Crystal & Space group & Case & Theory & Remark & ⁴⁵Sc isotropic hfc constant [MHz] & Axial ⁴⁵Sc HFC parameter b (A_∥ = A_iso + 2b) [MHz] \\
\hline
ordered Hf0.5Zr0.5O2 & No. 7 & titanium replacing hafnium paired with scandium replacing hafnium, polar orthorhombic phase, Hf and Zr in alternate (001) planes, charge 0, spin 1/2, about C1 symmetry, nucleus: Sc with 7 O at 2.10 to 2.32 Å, part of the defect, 2.16 Å from the atom with the most spin & r2SCAN on HSE06 geometries & transition-metal guests' couplings missed their lab check; a lower, rearranged state exists & -16.7 & 0.13 \\
monoclinic HfO2 & P21/c & Sc on Hf's site next to Si on Hf's site, charge 0, spin 1/2, about C1 symmetry, nucleus: Sc with 6 O at 2.05 to 2.27 Å, part of the defect, 3.04 Å from the atom with the most spin & DD-PBE0 on HSE06 geometries & transition-metal guests' couplings missed their lab check; a lower, rearranged state exists & 0.42 & 0.81 \\
4H-carborundum & - & scandium replacing silicon paired with scandium replacing silicon, 4H polytype, charge -1, spin 1/2, on the quasi-cubic site of Si and the quasi-cubic site of Si, about C1 symmetry, nucleus: Sc with 4 C at 2.09 to 2.13 Å, part of the defect, 2.12 Å from the atom with the most spin & DFT-HSE06 & transition-metal guests' couplings missed their lab check & 20.2 & 14.5 \\
AlN (aluminium nitride) & - & vacancy on the nitrogen sublattice paired with scandium replacing aluminum, charge 0, spin 1/2, about Cs symmetry, nucleus: Sc with 4 N at 2.08 to 2.88 Å, part of the defect and with the most spin & r2SCAN on HSE06 geometries & transition-metal guests' couplings missed their lab check; the orbital term is left out, and may be large & 51.6 & 27.6 \\
monoclinic zirconium oxide & No. 14 & scandium replacing zirconium paired with nitrogen replacing oxygen, charge -1, spin 1/2, on the O site with 4 Zr at a mean 2.21 Å, about C1 symmetry, nucleus: Sc with 6 O at 2.03 to 2.26 Å and 1 N at 2.56 Å, part of the defect, 2.56 Å from the atom with the most spin & PBEsol on HSE06 geometries & transition-metal guests' couplings missed their lab check; this charge is never the stable one & -4.06 & 4.75 \\
C (carbon) & No. 227 & scandium substitutional, charge 0, spin 1/2, about Cs symmetry, nucleus: Sc with 12 C at 1.86 to 2.64 Å, part of the defect, 1.86 Å from the atom with the most spin & PBEsol on HSE06 geometries & transition-metal guests' couplings missed their lab check; the orbital term is left out, and may be large & -18.0 & 56.5 \\